{"compound": "TiSnSe4O12", "space_group": "P-1", "method": "LAK", "average electron effective mass [mₑ]": 2.51}
{"compound": "Hf2MoWO10", "space_group": "Pm", "system": "+1% (001) biaxial strain, out-of-plane dimension fixed", "method": "r2SCAN meta-GGA", "remark": "doubtful", "average electron effective mass [mₑ]": 0.96}
{"compound": "Li3SbO4 (lithium orthoantimonate)", "space_group": "C2/m", "method": "optPBE-vdW", "average electron effective mass [mₑ]": 0.45}
{"compound": "InAlS2", "space_group": "Pnma", "method": "r2SCAN+rVV10", "average electron effective mass [mₑ]": 0.29}